Computed values

crystal & method & remark & adatom binding energy at the foot of the step, relative to the free atom (negative if bound) [eV] \\
\hline
one adsorbed Cu atom at an A-type step (square microfacet) of Cu(111) with an alternating Cu–Ge step edge & r²SCAN+rVV10 & this method missed its lab check on metal adatoms; the added element's arrangement is assumed & -3.802 \\
Mo/Mo(110), single adatom at a close-packed step with alternating Mo and Ru edge atoms & r²SCAN+rVV10 & this method missed its lab check on metal adatoms; the slab's magnetism may be an artefact; the added element's arrangement is assumed & -5.343 \\
isolated Cu adatom at the B-type step (triangular microfacet) on Ir(111) & DFT-PBEsol & the same calculation in r2SCAN+rVV10 missed its lab check on metal adatoms & -4.296 \\
isolated Mo adatom at the B-type step (triangular microfacet) on Pt(111) & r²SCAN+rVV10 & this method missed its lab check on metal adatoms; the adatom is metastable, as it's lower once it enters or rearranges the surface; the slab's magnetism may be an artefact & -5.440 \\
a single Co adatom at an A step (with a square microfacet) of Al(111) & r²SCAN+rVV10 & this method missed its lab check on metal adatoms; the adatom is metastable, as it's lower once it enters or rearranges the surface & -4.498 \\
a single Rh adatom at a B step (with a triangular microfacet), with Zn in every second site of its edge, of Rh(111) & RPBE & the same calculation in r2SCAN+rVV10 missed its lab check on metal adatoms; the adatom is metastable, as it's lower once it enters or rearranges the surface; the added element's arrangement is assumed & -4.330 \\
single Ru adatom at an A-type step on Ru(0001) & RPBE & the same calculation in r2SCAN+rVV10 missed its lab check on metal adatoms & -5.701 \\